Simulation summary

We ran PBEsol on orthorhombic Sc3BiAs [Pnma, #62] and found that its mean linear thermal expansion at 300 K in the full quasi-harmonic approximation by PBEsol is 11.8 10⁻⁶/K and its share of the positive part of the expansion at 300 K that modes with a negative Grüneisen parameter cancel, by PBEsol is 0.00 %.